| crystal | space group | functional | result | lab value |
|---|---|---|---|---|
| Y<sub>4</sub>P<sub>3</sub> | R-3m, No. 166 | r2SCAN+rVV10 | shear modulus 42.9 GPa; E 107 GPa; Poisson coefficient 0.25; mass per unit volume 4.26 g/cc; hydrostatic bulk modulus 69.3 GPa; universal anisotropy index A^U 0.07 | - |
| LiBiMnCl6 | P-31c | r2SCAN+U+rVV10 | electron band mass 1.40 m_e | - |
| C<sub>18</sub>H<sub>4</sub>F<sub>10</sub>N<sub>2</sub>O | P1, No. 1 | r2SCAN+rVV10 shifted to the HSE06 gap | RI at 589 nm (41° from the c axis) 1.55; real part of the refractive index at 589 nm with the electric field 6° off the b axis 1.92; refractive index n at 42° from [100] (λ = 589 nm) 3.58 | - |
| NdKP<sub>4</sub>O<sub>12</sub> | C2/c, No. 15 | r2SCAN shifted to the HSE06 gap | n<sub>∞</sub> 1.60; ε<sub>∞</sub> 2.56; index of refraction n for 589 nm light 1.61; zero-frequency electronic birefringence Δn(0) 0.028; optical birefringence at 589 nm 0.029; Abbe number 78 | NdKP4O12 (monoclinic, P21): refractive index 1.6 |
| SnScRbCl<sub>6</sub> | P312, No. 149 | r2SCAN+rVV10 | C<sub>11</sub> 31.4 GPa; C<sub>12</sub> 28.5 GPa; C<sub>13</sub> 12.6 GPa; C<sub>33</sub> 12.1 GPa; C<sub>44</sub> 8.4 GPa; C<sub>15</sub> 3.1 GPa | - |
| Cr<sub>2</sub>CuO<sub>5</sub> | C2/c, No. 15 | r2SCAN+U | number of electrons in occupied 3d states per Cu atom 9.2; DOS-weighted average of E − E<sub>VBM</sub> over occupied Cu 3d states -3.62 eV; number of electrons in occupied 3d states per Cr atom 3.9; DOS-weighted average of E − E<sub>VBM</sub> over occupied Cr 3d states -3.37 eV; number of electrons in occupied 2p states per O atom 4.9; DOS-weighted average of E − E<sub>VBM</sub> over occupied O 2p states -3.72 eV | - |
| ZnAuMn<sub>4</sub>N<sub>2</sub> | Amm2, No. 38 | r2SCAN | magnetization M 0.0 μ_B/atom | - |
| Ca4PtAu3 | Pmm2 | r2SCAN | C<sub>44</sub> 29.4 GPa; C<sub>55</sub> 20.1 GPa; C<sub>66</sub> 30.9 GPa | - |
| ordered Cs<sub>0.5</sub>K<sub>0.5</sub>AuSe | Amm2, No. 38 | r2SCAN+rVV10 shifted to the HSE06 gap | n<sub>a</sub>(589 nm) 2.53; real part of the refractive index for E ∥ b at 589 nm 2.07; refractive index at 589 nm for light polarized along c 2.44 | - |
| TaNb6Au | Amm2 | r2SCAN | bulk modulus 186 GPa | - |
| Pd8In2Sn | Immm | r2SCAN | EFG V<sub>zz</sub> (In) -4.88 ×10²¹ V/m²; EFG asymmetry parameter η at the In site 0.56; abs(C<sub>Q</sub>) for In 91.0 MHz; highest In NQR frequency 14.8 MHz; EFG V<sub>zz</sub> (Sn) 6.85 ×10²¹ V/m²; EFG asymmetry parameter η at the Sn site 0.59 | - |
| Ba<sub>3</sub>RhB<sub>3</sub>O<sub>9</sub> | R-3, No. 148 | r2SCAN | shear modulus 43.2 GPa; E 113 GPa; Poisson coefficient 0.30; mass per unit volume 5.42 g/cc; hydrostatic bulk modulus 93.1 GPa; universal anisotropy index A^U 0.47 | - |
| ReNaH<sub>2</sub>Cl<sub>8</sub> | P-1, No. 2 | r2SCAN+rVV10 | unsigned on-site spin magnetic moment (Re, w/ SOC) 1.16 μB | - |
| HoNaSiO<sub>4</sub> | Pnma, No. 62 | r2SCAN | energy spacing of the two uppermost valence bands 0.00 eV | - |
| NiCa<sub>2</sub>P | Amm2, No. 38 | r2SCAN | position of the reflectivity dip 410 nm; reflectance at the local minimum of the reflection spectrum 27 % | - |
| RuTm<sub>2</sub>B<sub>6</sub> | Pbam, No. 55 | r2SCAN | C<sub>11</sub> 494 GPa; C<sub>12</sub> 65.2 GPa; C<sub>13</sub> 103 GPa; C<sub>22</sub> 508 GPa; C<sub>23</sub> 92.5 GPa; C<sub>33</sub> 437 GPa | - |
| Y2ScSbO7 | Imma | r2SCAN | number of electrons in occupied 4d states per Y atom 1.1; DOS-weighted average of E − E<sub>VBM</sub> over occupied Y 4d states -2.87 eV; number of electrons in occupied 3d states per Sc atom 1.2; DOS-weighted average of E − E<sub>VBM</sub> over occupied Sc 3d states -2.59 eV; number of electrons in occupied 5s states per Sb atom 0.7; DOS-weighted average of E − E<sub>VBM</sub> over occupied Sb 5s states -8.18 eV | - |
| Zn<sub>2</sub>Ni<sub>3</sub>Ti | P4/mmm, No. 123 | r2SCAN | shear modulus 61.1 GPa; E 164 GPa; Poisson coefficient 0.34; mass per unit volume 8.11 g/cc; hydrostatic bulk modulus 169 GPa; universal anisotropy index A^U 2.3 | - |
| La<sub>3</sub>Si<sub>6</sub>N<sub>11</sub> | P4bm, No. 100 | r2SCAN | energy spacing of the two uppermost valence bands 0.12 eV | - |
| SrSiO<sub>3</sub> | Pna2<sub>1</sub>, No. 33 | r2SCAN shifted to the HSE06 gap | n<sub>∞</sub> 1.55; ε<sub>∞</sub> 2.39; index of refraction n for 589 nm light 1.56; zero-frequency electronic birefringence Δn(0) 0.027; optical birefringence at 589 nm 0.028; Abbe number 65 | SrSiO3 (monoclinic): refractive index 1.599 (at 589 nm, smaller of two listed indices) |
| Mg2AuInSe4 | I-42m | r2SCAN+rVV10 shifted to the HSE06 gap | n<sub>∞</sub> 2.52; ε<sub>∞</sub> 6.34; index of refraction n for 589 nm light 2.78; zero-frequency electronic birefringence Δn(0) 0.076; optical birefringence at 589 nm 0.100; E<sub>onset</sub> (direct absorption, α = 1/μm) 1.64 eV | - |
| Al<sub>3</sub>Ta<sub>3</sub>B | Fd-3m, No. 227 | r2SCAN | DOS at E<sub>F</sub> 0.29 per eV per atom | - |
| GeSbS | C2/m, No. 12 | r2SCAN+rVV10 | minimum Ge–S interatomic distance 2.23 Å; minimum Ge–Sb interatomic distance 2.68 Å | - |
| SnHgAg<sub>2</sub>Te<sub>2</sub>S<sub>2</sub> | C2, No. 5 | r2SCAN+rVV10 | electron effective mass m<sub>e</sub>* along the b direction 0.067 m_e; conduction-band effective mass at 32° from the normal to the (001) plane 0.085 m_e; electron effective mass at 32° from the a axis 0.11 m_e | - |